DFT results

crystal; symmetry; case; functional; remark; result
Mo3Al; Pm-3n; interstitial B, under 1 bar each of B2H6 and H2, if no compound forms; PBEsol on rescaled r²SCAN geometries; not checked against measurements; "log10 of the solubility in B atoms per host atom (100 °C) -26.1; log10 of the solubility in B atoms per host atom (400 °C) -11.9; log10 of the solubility in B atoms per host atom (800 °C) -5.3"
columbium; #229; vacancy-trapped boron, equilibrium vacancies, 1 bar B2H6 + 1 bar H2, compound formation excluded; r²SCAN; "not checked against measurements; beyond the dilute limit, so only a formal value"; log10 of the solubility in B atoms per host atom (800 °C) 1.6
pentatitanium trisilicide; #193; B_{i} defect, in equilibrium with B2H6 and H2 at 1 bar each, compound phases excluded; r²SCAN+rVV10 on rescaled r²SCAN geometries; "not checked against measurements; beyond the dilute limit, so only a formal value"; "log10 of the solubility in B atoms per host atom (100 °C) 21.6; log10 of the solubility in B atoms per host atom (400 °C) 13.9; log10 of the solubility in B atoms per host atom (800 °C) 10.5"
elemental tantalum; #229; vacancy-trapped boron, equilibrium vacancies, 1 bar B2H6 + 1 bar H2, compound formation excluded; r²SCAN+rVV10 on rescaled r²SCAN geometries; "not checked against measurements; beyond the dilute limit, so only a formal value"; log10 of the solubility in B atoms per host atom (800 °C) -0.6
moly disilicide; #139; B_{i} defect, in equilibrium with B2H6 and H2 at 1 bar each, compound phases excluded; RPBE on rescaled r²SCAN geometries; not checked against measurements; "log10 of the solubility in B atoms per host atom (100 °C) -22.1; log10 of the solubility in B atoms per host atom (400 °C) -10.1; log10 of the solubility in B atoms per host atom (800 °C) -4.4"
tungsten monocarbide; #187; B_{i} defect, in equilibrium with B2H6 and H2 at 1 bar each, compound phases excluded; RPBE on rescaled r²SCAN geometries; "not checked against measurements; beyond the dilute limit, so only a formal value"; "log10 of the solubility in B atoms per host atom (400 °C) -1.6; log10 of the solubility in B atoms per host atom (800 °C) 0.8"